Calculated properties

Crystal  Space group  System  Method  Remark  E$_{surf}$ [J m⁻²]
LaPt3Au2  R3m  (10-14) surface  r2SCAN meta-GGA  -  1.40
monoclinic CsSc$_{3}$S$_{5}$(312)  C2/m  -  r2SCAN+rVV10  -  0.57
orthorhombic LuCoC$_{2}$(102)  Amm2  without spin polarization  r2SCAN meta-GGA  -  1.91
orthorhombic LuNiSn(210)  Pnma  without spin polarization  r2SCAN meta-GGA  -  1.35
LiMo3B8  C2/m  (31-2) surface  r2SCAN meta-GGA  -  1.82
orthorhombic K$_{2}$Ag$_{3}$In(001)  Pmma  -  r2SCAN meta-GGA  -  0.48
tetragonal Zr$_{2}$Si(001)  I4/mcm  -  r2SCAN+rVV10  -  2.34
orthorhombic Sc$_{7}$Pd$_{39}$BeAlSn$_{8}$(110)  Imm2  -  r2SCAN meta-GGA  -  1.40
orthorhombic ordered MgTe$_{0.5}$S$_{0.5}$(001)  Pnma  -  r2SCAN meta-GGA  -  0.41
cubic MoCoGe(331)  F-43m  -  r2SCAN meta-GGA  -  1.81
monoclinic Tl$_{2}$CS$_{3}$(20-1)  C2/c  -  r2SCAN+rVV10  -  0.28
orthorhombic TaFeP(210)  Pnma  without spin polarization  r2SCAN+rVV10  -  2.76
TiCl2  P63/mmc  (0001) surface  r2SCAN+D4  -  0.10
orthorhombic Rb$_{6}$Cu$_{3}$MnTa$_{2}$Se$_{4}$S$_{8}$(012)  Fddd  -  r2SCAN meta-GGA  -  0.21
orthorhombic NbCoSi(112)  Pnma  without spin polarization  r2SCAN meta-GGA  -  2.70
trigonal MgAuTe$_{2}$(11-23)  P-3m1  -  r2SCAN+rVV10  -  0.20
hexagonal Sr$_{5}$V$_{3}$O$_{13}$(10-12)  P-6  -  r2SCAN meta-GGA  may be polar  0.75
YScCu2  Fm-3m  (211) surface  r2SCAN meta-GGA  -  1.37
trigonal BaSr$_{2}$Mg$_{2}$Cu$_{2}$P$_{4}$(11-22)  P-3  -  r2SCAN meta-GGA  may be polar  0.78
BaTi4O9  Pmmn  (001) surface  r2SCAN meta-GGA  -  0.61
hexagonal Nb$_{5}$GaGe$_{3}$(10-10)  P6$_{3}$/mcm  -  r2SCAN meta-GGA  -  1.81
orthorhombic LiMg$_{2}$Te$_{2}$I(190)  Cmc2$_{1}$  -  r2SCAN+rVV10  -  0.36
Cs13Pd5C12  R-3  (10-10) surface  r2SCAN meta-GGA  may be polar  0.19
LaOs2B2  Fddd  (101) surface  r2SCAN meta-GGA  -  1.97
orthorhombic Ni$_{6}$Ge$_{6}$P(010)  Pmn2$_{1}$  without spin polarization  r2SCAN meta-GGA  -  0.96
chalcopyrite LiGaTe$_{2}$(110)  -  -  r2SCAN+rVV10  -  0.44
cubic TiNiZn$_{2}$(311)  F-43m  without spin polarization  r2SCAN meta-GGA  -  1.92
RbGaSe2  I4/mcm  (100) surface  r2SCAN meta-GGA  -  0.25
rhombohedral NiAl$_{2}$GeO$_{6}$(0001)  R3  -  r2SCAN+U  may be polar  1.76
hexagonal Mo$_{5}$N$_{3}$(20-23)  P6$_{3}$/mmc  -  r2SCAN meta-GGA  -  2.75
cubic Th$_{3}$Pt$_{3}$Sb$_{4}$(310)  I-43d  -  r2SCAN meta-GGA  may be polar  1.32
LaMgZnTaO6  P42/n  (110) surface  r2SCAN meta-GGA  -  1.44